DFT results

Calculations on HfO2, polar orthorhombic phase (Pca21) (-2% biaxial strain relative to the polar phase's (011) plane, lowest-energy orientation for this phase) with r2SCAN+rVV10 yield a Q_Bader(Hf), mean of 2.73 e and a Q_Bader(O), mean of -1.36 e.
With r2SCAN+rVV10, we obtain for Hf0.5Zr0.5O2 in the monoclinic P21/c phase (+2% biaxial strain relative to the polar phase's (101) plane, lowest-energy orientation for this phase, one Hf16Zr16O64 SQS cell) a Q_Bader(Hf), mean of 2.72 e, a Q_Bader(Zr), mean of 2.68 e and a Q_Bader(O), mean of -1.35 e.